DFT results

bare Ru(0001) vs. a-Al$_{2}$O$_{3}$ (7.2 OH/nm²), initial uptake of trimethylaluminium after the inhibitor bis(dimethylamino)dimethylsilane (100 Pa; a layer with a one-molecule gap in each cell wherever it stays), precursor partial pressure 10 Pa
functional: transition-state theory on r²SCAN+rVV10 (no better than guessing on published processes)
remark: this method missed its lab check on sticking probabilities; first steps on ideal surfaces, not a film's selectivity; one patch of a glass that a learned potential made; the slab has a lower form; this approach missed its lab check on selectivity; uptake on Ru(0001) may be too high
orders of magnitude by which uptake on Ru(0001) is faster than on Al$_{2}$O$_{3}$ at 150 °C: 0.0